Computed values

When a (110)-oriented surface of chalcopyrite AlCuS2 is calculated with r2SCAN+rVV10, the E_vac − E_VBM is 5.68 eV.